{"compound": "low-density amorphous InGaZnO₄ (4.75 g/cm³)", "system": "Zn atom (bonded to 4 O; 2.71 Å from the defect) at interstitial H (charge -1; as a hydroxyl; nearest metals In at 2.6 Å, Zn at 2.7 Å, In at 2.7 Å, Ga at 3.0 Å and Ga at 3.1 Å)", "method": "LAK on r²SCAN geometries", "remark": "such values missed their lab check; a learned potential made the glass; metals trap two of the electrons, and in HSE06 such forms are almost never as stable as charge +1", "⁶⁷Zn quadrupolar coupling constant C_Q [MHz]": 44.0}